Σ17 (223)[1-10] symmetric tilt grain boundary in rock-salt TaC / r2SCAN (remark: not checked against measurements) / grain boundary energy: 2.256 J/m² / excess volume per area: 0.24 Å
α-cristobalite SiO2(101) with 4.9 single silanols per nm², band of the antisymmetric Hf-O stretch of O bonded to C and Hf (one mode per cell) at the reacting site after the step O-H* + Hf(OMe)4 → O-Hf(OMe)3* + MeOH, 1.6 nm² cell / r2SCAN+rVV10 (remark: the product may have lower forms) / mean length of the stretching bonds: 1.983 Å / Cartesian force constant between the bond's two atoms (along the bond): 16.5 eV/Å²
adsorbate-free Mo(110), I atom (bonded to Hf, and to Mo of the surface) of intact adsorbed HfI4, coverage 0.89 per nm² / r2SCAN ΔSCF on r2SCAN+rVV10 geometries (remark: its lab check passed, but had no case like this; partly dissociated, with a bond stretched by over 18%) / core-level I 3d5/2 binding energy (from the Fermi level, calibrated to one measured line): 620.00 eV
transition state in the aqueous oxidation of the Ge-H bond of GeH(GeH3)2-H (a cluster model of germanium) by HOCl, 3 further explicit waters, etchant at 1 mol/L, one-step oxidation; at this point: Ge-O forms, H-O forms, Ge-H breaks and O-Cl breaks / ωB97M-V/SMD//B3LYP-D4 / Ge-H Wiberg bond order (bond to the leaving group): 0.67 / intrinsic atomic orbital charge on the central Ge: 0.17 e / intrinsic atomic orbital charge on the leaving H: 0.03 e / Ge-O Wiberg bond order (forming bond): 0.10
thermal ALD of RuSi on Ru/Si-terminated CsCl-type RuSi(110) from Ru(C6H6)(chd), then SiH2Cl2, doses: 10 Pa for 2 s then 100 Pa for 10 s, with 5 s purges, chd: 1,3-cyclohexadiene / a mean-field microkinetic model on optB88-vdW//rev-vdW-DF2 (worse than guessing on published processes) (remark: this model missed its lab check; growth from the precursor alone may be false; the model has no sink for the precursor's carbon, so any that stays limits growth; some by-products' volatility is assumed; no growth of RuSi, with solid SiC favoured; that may be false, as this functional puts deposition too far uphill) / net Ru growth per cycle (100 °C): 0.00 atoms/nm² / net Si growth per cycle (100 °C): 0.00 atoms/nm² / net Ru growth per cycle (300 °C): 0.074 atoms/nm² / net Si growth per cycle (300 °C): 0.11 atoms/nm²
dissociation of adsorbed CH<sub>3</sub>C(C)CHC(CH)CH<sub>3</sub> into adsorbed CH<sub>3</sub>C(CH)CHC(C)CH<sub>2</sub> and H on Ru(10-15) / harmonic transition-state theory on RPBE//rev-vdW-DF2 / log10 of the forward rate constant in s⁻¹ (200 °C): 12.2 / log10 of the forward rate constant in s⁻¹ (300 °C): 12.3 / log10 of the forward rate constant in s⁻¹ (400 °C): 12.4 / log10 of the backward rate constant in s⁻¹ (300 °C, per site at unit coverages): 6.8
amorphous indium gallium zinc oxide with an atomic ratio of In:Ga:Zn = 5:1:3, O vacancy (charge +1) / r2SCAN (remark: not checked against measurements; a learned potential made the glass; such forms are almost never the stable ones; most sites may ionize in a larger cell; some sites aren't minima in HSE06; some sites ionize in HSE06) / standard deviation of the whole ESR pattern from In, Ga and H hyperfine splittings (mean over 15 sites): 167.8 mT / standard deviation of the whole ESR pattern from In, Ga and H hyperfine splittings (lowest of 15 sites): 24.3 mT / standard deviation of the whole ESR pattern from In, Ga and H hyperfine splittings (highest of 15 sites): 412.1 mT / scatter (1σ) of the standard deviation of the whole ESR pattern from In, Ga and H hyperfine splittings (over 15 sites): 126.9 mT
Pd(CO)<sub>2</sub>⁻ + CO⁺ ion-pair channel of gas-phase Pd(CO)<sub>3</sub> under electron impact / r2SCAN-D4//ωB97X-D3(BJ) (remark: not checked against measurements) / thermochemical threshold energy at 0 K: 13.96 eV
4H-SiC (space group P63mc), Be on C's site, on the 2a site with 4 Si neighbours at a mean 1.89 Å, in the growth that favours it most, with chemical potentials relative to the elements of -0.13 eV for Be and -0.59 eV for C / r2SCAN with HSE06 band edges (remark: not checked against measurements) / formation energy with Fermi level at valence band top (charge +2): 3.17 eV / formation energy with Fermi level at valence band top (charge +1): 4.14 eV / formation energy with Fermi level at valence band top (charge 0): 5.37 eV / formation energy with Fermi level at valence band top (charge -1): 7.18 eV / formation energy with Fermi level at valence band top (charge -2): 9.59 eV / formation energy with Fermi level in mid gap: 5.37 eV
homogeneous gas reaction SiH(CH<sub>3</sub>)<sub>3</sub> + OH → SiH(CH<sub>2</sub>)(CH<sub>3</sub>)<sub>2</sub> + H<sub>2</sub>O (abstraction route) / transition-state theory with Eckart tunneling on PBE0-D3(BJ)//ωB97X-D3(BJ) / log10 of the rate constant in cm³ molecule⁻¹ s⁻¹ (100 °C, high-pressure limit): -10.9 / log10 of the rate constant in cm³ molecule⁻¹ s⁻¹ (200 °C, high-pressure limit): -11.2 / log10 of the rate constant in cm³ molecule⁻¹ s⁻¹ (300 °C, high-pressure limit): -11.4 / log10 of the rate constant in cm³ molecule⁻¹ s⁻¹ (400 °C, high-pressure limit): -11.5
gaseous BOCl2, name: dichlorooxoboron / ωB97M-V//ωB97X-D3(BJ) (remark: spin-contaminated; not a one-electron transition, so may not be a spectrum's first strong band) / O 2p share of the orbital emptied by vertical ionization: 92 % / Cl 3p share of the orbital emptied by vertical ionization: 7 % / root-mean-square radius of the orbital emptied by vertical ionization: 1.1 Å
single O atom inserted into amorphous TiN, in one cell, at the most stable site, with nearby atoms Ti 1.91, Ti 1.95, Ti 2.31 Å away, without zero-point energy / PBEsol on rescaled r2SCAN geometries (remark: not checked against measurements; a most stable site has a host atom moved to another place, and a lower one may have been missed; a learned potential made the glass) / solution energy at the most stable site (per atom, from triplet O2 gas): -4.80 eV
amorphous InGaZnO4, Ga atom (bonded to 5 O; to 6 O without the defect; 3.40 Å from the defect) at interstitial H (charge +1; as a hydroxyl; nearest metals Zn at 2.2 Å, Zn at 2.4 Å, Zn at 2.7 Å, In at 2.7 Å and In at 2.9 Å) / r2SCAN (remark: not checked against measurements; a learned potential made the glass; without the cell's charged background, about 0.2 eV higher per unit of positive charge; with the core hole its sign may differ) / initial-state Ga 1s binding-energy shift (relative to its element's mean in the defect-free film): 0.45 eV / initial-state Ga 1s binding-energy shift (relative to the same atom without the defect): 0.53 eV
SrTiO<sub>3</sub> perovskite with 2 In on Ti sites and 1 oxygen vacancy per 8 f.u., lowest arrangement found, stress-free, space group P1 / DD-PBE0 on r2SCAN+rVV10 geometries (remark: not checked against measurements) / computed band gap: 3.78 eV
benzene adsorbed on TiN(111), with a full layer of NH in the places of the next N, coverage 1.08 per nm², intact / vdW-DF2 (remark: not checked against measurements; an idealized termination) / adsorption energy (negative if bound): -0.41 eV
gas-phase reaction BCl2(NEtMe) → BCl2 + NEtMe / ωB97M-V//PBE0-D3(BJ) (remark: not checked against measurements) / bond dissociation enthalpy at 298 K: 527.0 kJ/mol / Gibbs energy of reaction at 298 K and 1 bar: 469 kJ/mol / Gibbs energy of reaction at 500 K and 1 bar: 430 kJ/mol / Gibbs energy of reaction at 700 K and 1 bar: 391 kJ/mol
amorphous HfO<sub>2</sub> with 6.7 F/nm², reaction HfH* + 3 F* → Hf vacancy + HfHF3(g) at a top Hf atom (originally bonded to 5 F and 1 O), 1.19 nm² cell / r2SCAN+rVV10 (remark: not checked against measurements; one patch of a glass that a learned potential made; the surface is metastable, as it has a lower form) / desorption energy of the etch product: 4.32 eV
gas-phase reaction GaBr3(OMe2) → GaBr3 + Me2O / r2SCAN-D4//PBE0-D3(BJ) (remark: this method missed its lab check) / bond dissociation enthalpy at 298 K: 90.2 kJ/mol
alpha-gallium oxide, point defect B<sub>i</sub> / DD-RSH-CAM + a hydrogenic model with r2SCAN's band mass (remark: a lower state may be missing; the host's gap may be too wide; this method missed its lab check) / transition level above valence band (+1/0): 5.89 eV / transition level below conduction band (+1/0): 0.02 eV
otherwise H-covered Si(110), band of the bend of H bonded to two Si (one mode per cell) at the reacting site after the step SiH2Cl* → SiH* + HCl(g) (at two bonded surface atoms (Si-SiH2Cl and Si-H)), 1.3 nm² cell / rev-vdW-DF2 (remark: the product may have lower forms) / harmonic wavenumber: 650 cm-1
wurtzite-structure AlN with 8.33% of its cation sites occupied by Nd, stress-free, one quasi-random Al44Nd4N48 cell / LDA (remark: not checked against measurements) / lattice constant a: 3.157 Å / lattice constant c: 5.021 Å
the aqueous cleavage of the Si-O bond of Si(CH2NH2)(OH)2-OSiH3 (a cluster model of a low-k film or a silane's monolayer) by F⁻, 3 further explicit waters, etchant at 1 mol/L, associative path / ωB97M-V/C-PCM//B3LYP-D4 (remark: this method missed its lab check) / Gibbs energy of the reactant complex relative to the separated reactants (25 °C): -24.8 kJ/mol / Gibbs energy of the first transition state relative to the separated reactants (Si-F forms, 25 °C): -4.7 kJ/mol / Gibbs energy of the intermediate relative to the separated reactants (adduct, 25 °C): -17.5 kJ/mol / Gibbs energy of the second transition state relative to the separated reactants (Si-O breaks, 25 °C): 14.3 kJ/mol / Gibbs energy of the product complex relative to the separated reactants (25 °C): -11.3 kJ/mol
the gas-phase dissociation CF3CH=CF2 → CF3CCF2 + H, parent molecule: 1,1,3,3,3-pentafluoropropene / CCSD(T)//ωB97X-D3(BJ) (remark: not checked against measurements) / bond dissociation energy at 0 K: 5.07 eV
gas-phase dissociative electron attachment e⁻ + CF2=CFCH=CH2 → CH2CCFCF2⁻ + H, parent molecule: 1,1,2-trifluoro-1,3-butadiene / r2SCAN-D4//ωB97X-D3(BJ) (remark: not checked against measurements) / thermochemical threshold energy at 0 K: 2.98 eV